ScMoN3 (#40) / HSE06 / formation energy per atom: -0.84 eV/atom
Cd2ZnTe3 (#44) / Stillinger-Weber (force field) / average volume per atom: 32.0 Å³ per atom
MgHgSe2 (I-42d) / HSE06 / cell parameter a: 6.045 Å / c-axis length: 12.19 Å / theoretical density: 5.709 g cm⁻³ / nearest-neighbor distance averaged over all atoms: 2.602 Å / mean separation ⟨d⟩ between mercury and its 4 closest neighbors: 2.674 Å
Mg4RhAu (#123) / HSE12s / average volume per atom: 17.8 Å³ per atom
CaMg2NAs (#123) / PBEsol / elastic stiffness constant C44: 58.23 GPa / Voigt-Reuss-Hill Poisson ratio ν_VRH: 0.177 / vL (polycrystal): 6.933 km s⁻¹ / speed of sound (shear waves, polycrystal): 4.344 km s⁻¹ / Debye temperature from elastic constants: 555.0 K
MnGa2Se4 (#82), biaxially strained by -3.6% in the (001) plane / r2SCAN / net magnetization: 0.71 μB per atom
ordered In0.2Ga0.4Al0.4As (#8) / PBEsol / conduction-band effective mass: 0.05 m0
FrLuTe2 (#194) / r²SCAN+SOC / formation energy per atom: -1.53 eV/atom
YCdCu (I4mm) / PBEsol / density of states within about 0.2 eV of the Fermi energy: 0.766 states/eV per atom / average electron speed at the Fermi level: 4.102 10⁵ m/s / G_VRH: 27.82 GPa / E_Hill: 74.32 GPa / elastic stiffness constant C11: 94.12 GPa / elastic stiffness constant C12: 59.74 GPa
ordered MgGe0.5Si0.5Sb2 (#82) / r2SCAN / formation energy per atom: -0.13 eV/atom
Mg2TaO3 (C2/m) / HSE06 / average volume per atom: 9.9 Å³ per atom
MgPd2Ag (#12) / HSE06 / calculated bandgap energy: 0.00 eV
cubic antiperovskite Ni3InC / r2SCAN / lowest optical phonon frequency at Γ (imaginary shown as negative): 142.0 cm⁻¹
Sr3In2As4 (#12) / HSE06 / cell parameter a: 14.78 Å / unit-cell edge length b: 4.377 Å / c-axis length: 11.33 Å / theoretical density: 4.724 g cm⁻³ / nearest-neighbor distance averaged over all atoms: 2.779 Å / cell angle beta (conventional cell): 130.5 deg
HfRu2B2 (#139) / optB88-vdW (remark: without LO-TO splitting) / highest phonon wavenumber at q = 0 (without LO–TO splitting): 540 cm⁻¹
Ir5RhSi4 (#12) / r2SCAN / mean separation ⟨d⟩ between iridium and its 11 closest neighbors: 2.679 Å / mean separation ⟨d⟩ between rhodium and its 11 closest neighbors: 2.664 Å
Ir6Pb5Ge (#155) / PBEsol / average volume per atom: 19.9 Å³ per atom
Cs4Na4PoTe3 (#107) / PET-MAD-S 1.6 (machine-learned potential) / K0: 15 GPa
GaIn4As4N (#44) / PET-OMat-S (machine-learned potential) / formation energy per atom: -0.08 eV/atom
Zr2CuAl2 (P4/mbm) / PBEsol / density of states within about 0.2 eV of the Fermi energy: 0.490 states/eV per atom
GeSe2O6 (#14), biaxially strained by +1% in the (100) plane / MACE-MPA-0+D3(BJ) (machine-learned potential) (remark: doubtful: it relaxed to a cell whose proportions differ from the given one's by over 8%) / average volume per atom: 14.3 Å³ per atom
Ir4Sb3AsSe4 (#146) / r2SCAN / theoretical density: 10.78 g cm⁻³ / nearest-neighbor distance averaged over all atoms: 2.537 Å / cell parameter a: 8.682 Å / c-axis length: 10.80 Å / mean separation ⟨d⟩ between antimony and its 4 closest neighbors: 2.598 Å / mean separation ⟨d⟩ between arsenic and its 4 closest neighbors: 2.513 Å
half-Heusler ZrRhSb, in the NbRhSb lattice / HSE06 / calculated direct band gap: 2.770 eV
La2Au3Ag (Pmm2) / r²SCAN+D3(BJ) / calculated bandgap energy: 0.00 eV
SrO2 (#63), uniaxial [001] strain of +2.25% / GW (G₀W₀@HSE06) / calculated bandgap energy: 5.80 eV
CsLiMnTe2 (#119), biaxially strained by +1.6% in the (001) plane / HSEsol (remark: not the ground state) / net magnetization: 1.00 μB per atom
CsRbLi4BiSb (Pmm2) / r2SCAN / average volume per atom: 31.8 Å³ per atom
open-framework Si (Si24) (#63) / LDA / calculated bandgap energy: 0.38 eV; vs experimental value: band gap = 1.35 eV (Si24, quasi-direct)
KIrS2 (#160), uniaxial [0001] strain of +1.5% / HSE06 / calculated direct band gap: 2.425 eV / strain energy: 1.241 meV per atom / uniaxial stress (tension positive): 1.314 GPa
Li2CdSiSe2STe (Cm) / SevenNet-l3i5 (machine-learned potential) / average volume per atom: 25.2 Å³ per atom
TiSi3C4 (#160), under an applied pressure of 16 GPa / RS-DDH / calculated direct band gap: 2.295 eV
ZrPt (Pmma) / HSE06 (remark: without LO-TO splitting) / highest phonon wavenumber at q = 0 (without LO–TO splitting): 196 cm⁻¹